DFT results

[r2SCAN] GaAs (gallium arsenide), complex formed by substitutional Cu on the Ga site and a vacancy on the As sublattice, defect charge of +1 (remark: such values missed their lab check; one k-point can split like atoms by about 0.3 eV): initial-state As 3d BE shift vs. the perfect crystal (avg. of 3 atoms, 2.9 Å from defect center) = -0.30 eV, initial-state As 3d BE shift vs. the perfect crystal (avg. of 2 atoms, 4.3 Å from defect center) = 0.39 eV, initial-state As 3d BE shift vs. the perfect crystal (avg. of 3 atoms, 5.3 Å from defect center) = 0.48 eV
[r2SCAN] zinc-blende AlAs (F-43m), Se on As's site, charge +1 (remark: such values missed their lab check; one k-point can split like atoms by about 0.3 eV): initial-state As 3d BE shift vs. the perfect crystal (avg. of 12 atoms, 4.0 Å from defect center) = 0.36 eV